Computed values

| Crystal | Space group | System | Functional | Remark | Result |
|---|---|---|---|---|---|
| OH-terminated α-cristobalite SiO$_2$(101) with 4.9 single Si-OH groups per nm² | - | band of the bend of CH bonded to two C (mixed with the C-C stretch of CH bonded to two C; the highest in wavenumber of 8 such; one mode per cell) at the reacting site after the step O-H* + SiPh(OMe)3 → O-SiPh(OMe)2* + MeOH, 1.6 nm² cell | r2SCAN+rVV10 | such values missed their lab check in r2SCAN+rVV10; the product may have lower forms | harmonic frequency 1458 cm⁻¹ |
| amorphous oxide of In and Zn in the atomic ratio 5:1 | - | O atom (bonded to 4 In; 2.67 Å from the defect) at an O vacancy (charge 0; the missing O was bonded to 4 In; nearest metals In at 1.9 Å, In at 1.9 Å, In at 2.3 Å, In at 2.4 Å and In at 3.8 Å) | r2SCAN meta-GGA | not checked against measurements; a learned potential made the glass; it may ionize in a larger cell; with the core hole its sign may differ | initial-state contribution to the O 1s binding energy shift from the average over O atoms in the defect-free film 0.08 eV; initial-state O 1s core-level binding energy shift relative to the same atom in the defect-free structure 0.17 eV |
| GaN | P6$_3$mc | (10$\bar{1}$0) cleavage with B replacing Ga atoms at the fracture plane, wurtzite structure, 1.51 B per nm² or 1 per 4 primitive cells of the plane, neutral cell, cut between atomic planes 1.84 Å apart, with Ga and N outermost on both sides | r2SCAN meta-GGA | on a k-mesh that may miss the band edges | calculated E$_g$ with the two halves rigidly pulled apart by 0.25 Å 2.14 eV; calculated E$_g$ with the two halves rigidly pulled apart by 0.45 Å 1.97 eV; calculated E$_g$ with the two halves rigidly pulled apart by 0.65 Å 1.76 eV; calculated E$_g$ with the two halves rigidly pulled apart by 0.9 Å 1.49 eV; calculated E$_g$ with the two halves rigidly pulled apart by 1.4 Å 1.06 eV; calculated E$_g$ with the two halves rigidly pulled apart by 2.2 Å 0.76 eV |
| gaseous SiF(NHMe) | - | name: fluoro(methylamido)silicon | binary-encounter-Bethe (BEB) theory on G0W0 levels//ωB97X-D3(BJ) | this method missed its lab check | σ$_{max}$ (total electron-impact ionization) 9.64 Å² |
| vitreous InGaZnO$_4$ | - | reaction In-O + HCl → In-Cl + H-O of one molecule with one In-O bond, lowest found in a search over such bonds | r2SCAN+rVV10 | this method missed its lab check on reaction energies; a learned potential made the glass; the search is unsure in glasses with a metal; includes a lasting rearrangement of the glass | energy of the product minus that of the free molecule plus the empty glass -0.63 eV |
| orthorhombic Pca2₁ ZrO$_2$ | - | (101) film at -1% biaxial strain, uniform polarization reversal with the polar and spacer layers swapping roles | HSE06 on r2SCAN+rVV10 geometries | not checked against measurements; may be too low, as this method's own top may lie elsewhere; another path to the same state is lower | switching barrier E$_b$ 35.6 meV per formula unit |
| a shorted capacitor of monoclinic (P21/c) Hf0.5Zr0.5O2 (001) between O-ended RuO2(100) electrodes | - | 8 cation planes thick, ordered alloy, clamped to the polar phase's lattice, twofold axis a along the polar phase's long axis, rutile RuO2 strained to fit the film, abrupt single-domain model, at the narrower of its two interfaces | r2SCAN+rVV10 | not checked against measurements; the film reconstructed here | interfacial Zr–Ru contact density (Zr in the film, Ru in the electrode) 7.6 per nm²; min. contact length (film Zr to electrode Ru) 2.97 Å; average Zr–Ru contact length (Zr in the film, Ru in the electrode) 3.43 Å |
| β-Si3N4 | P63/m | Ge on Si's site next to P on Si's site, in its lowest form at each charge | HSE06 hybrid DFT | not checked against measurements | shift of the defect formation energy on -1.5% hydrostatic volume change, q = -1, Fermi level pinned at the valence band maximum 138 meV; shift of the defect formation energy on +1.5% hydrostatic volume change, q = -1, Fermi level pinned at the valence band maximum -148 meV; ΔE$_{form}$ (-2% biaxial strain, (001) plane, q = -1, E$_F$ at VBM) 471 meV; ΔE$_{form}$ (+2% biaxial strain, (001) plane, q = -1, E$_F$ at VBM) -576 meV; change in defect formation energy at -1% strain under uniaxial stress along [100] for charge state -1, most favorable orientation, Fermi level at the VBM 24 meV; change in defect formation energy at +1% strain under uniaxial stress along [100] for charge state -1, most favorable orientation, Fermi level at the VBM -111 meV |
| an adlayer of iPr-amd on Al-terminated NiAl(100) | - | 1.49 nm² cell, iPr-amd: N,N'-diisopropylacetamidinate | rev-vdW-DF2 | not checked against measurements; a forced packing, past saturation | coverage-dependent average formation energy per adsorbate, θ = 2.7 nm⁻², relative to CH$_4$, NH$_3$ and H$_2$ in the gas phase 6.10 eV |
| amorphous oxide of Ga and Zn in the atomic ratio 1:1 | - | Zn atom (bonded to 4 O; 3.89 Å from the defect) at an O vacancy with one H 2.2 Å away (charge -1; as H on metal; the missing O was bonded to 2 Ga and 2 Zn; the metals nearest to the vacant site are Ga at 1.4 Å, Ga at 1.6 Å, Zn at 2.1 Å, Zn at 2.6 Å and Zn at 2.7 Å) | HSE06 on r2SCAN geometries | such values missed their lab check; a learned potential made the glass; metals trap two of the electrons | C_Q (e²qQ/h) of ⁶⁷Zn 34.9 MHz |
| solid Gd(thd)3(C7H10N2) (C7H10N2 has SMILES CN(C)c1ccncc1) | - | molecular crystal, space group P21, 2 formula units per primitive cell, hypothetical packing copied from the Tb analogue | r2SCAN+rVV10//rev-vdW-DF2 | the same calculation in rev-vdW-DF2 missed its lab check on differences between like compounds | static-lattice sublimation energy 223.4 kJ mol⁻¹; estimated sublimation enthalpy ΔH$_{sub}$ at 298 K (static ΔE$_{sub}$ − 2RT) 218.5 kJ mol⁻¹ |
| Al$_3$Ir | P6$_3$/mmc | Na3As-type structure, in tension along [2-1-10], other stresses relaxed | RPBE | past the first instability in r2SCAN | σ$_{true}$ at 20% tensile strain 18.3 GPa; σ$_{true}$ at 22.5% tensile strain 18.5 GPa; σ$_{true}$ at 25% tensile strain 18.6 GPa; σ$_{true}$ at 27.5% tensile strain 18.5 GPa; σ$_{true}$ at 30% tensile strain 18.2 GPa; σ$_{true}$ at 32.5% tensile strain 17.9 GPa |